Simulation summary

tetragonal Sr2BaAl in P4mm
functional: GGA-PBEsol
DOS near EF (about ±0.2 eV): 0.933 states/eV per atom
Fermi-surface average of vF: 2.682 10⁵ m/s

HfCuGa2 in P4/mmm
functional: DFT-LDA
DOS near EF (about ±0.2 eV): 0.312 states/eV per atom
Fermi-surface average of vF: 6.765 10⁵ m/s

tetragonal Hf3NbC4 in P4/mmm
functional: GGA-PBEsol
DOS near EF (about ±0.2 eV): 0.213 states/eV per atom
polycrystalline shear modulus in the Voigt-Reuss-Hill approximation: 204.6 GPa
E_VRH: 488.8 GPa
second-order elastic constant C11: 527.8 GPa
second-order elastic constant C12: 162.6 GPa
second-order elastic constant C13: 106.4 GPa

Ti2NiAl3 in P3m1, on the lattice of Ti2AgAl3
functional: HSE
DOS near EF (about ±0.2 eV): 0.482 states/eV per atom

SnGeSb2Se5 in R3m
functional: DFT-LDA
DOS near EF (about ±0.2 eV): 0.111 states/eV per atom

C54-TiSi2, -1.2% uniaxial strain along [001]
functional: HSE
DOS near EF (about ±0.2 eV): 0.292 states/eV per atom

WSi in P213
functional: SCAN
DOS near EF (about ±0.2 eV): 0.529 states/eV per atom

orthorhombic HfAl in Cmcm, on the lattice of HfNi
functional: GGA-PBEsol
DOS near EF (about ±0.2 eV): 0.550 states/eV per atom
Fermi-surface average of vF: 4.912 10⁵ m/s